DFT results

MACE-MPA-0 (machine-learned potential) gives CsAg2RhCl6 [R-3] an elastic constant C44 of 4.54 GPa, a Poisson's ratio (Hill average) of 0.339, a longitudinal speed of sound in a polycrystal of 2.682 km/s, a transverse speed of sound in a polycrystal of 1.323 km/s and an elastic Debye temperature of 138.9 K.
PBEsol+D3 gives BiNaSr [F4̄3m, No. 216] a theoretical band gap of 1.0 eV.
PBEsol predicts that La₄OZn₂ [I4/mmm, No. 139] has a phonon-limited resistivity at 300 K of 46 μΩ cm.
HSE06 gives GaN₅Y₄ [Immm, No. 71] a theoretical smallest direct gap of 1.946 eV.
PBEsol gives CSc₂Se [P6₃/mmc, No. 194] a bulk modulus of 125 GPa.
HSE06 predicts that TiNbPtAl3 [Amm2] has a lowest optical phonon at the zone centre (negative if imaginary) of 118.6 cm⁻¹.
PBEsol+DMFT predicts that AsLa₂Ni₂Sb [Amm2, No. 38] has a largest lasting moment of a d shell in the paramagnet of 0.050 μB, a largest instantaneous moment of a d shell of 0.991 μB and a mass enhancement of the quasiparticles of 1.126.
SCAN predicts that AsKLiRb [F4̄3m, No. 216] has a volume of 32 Å³/atom.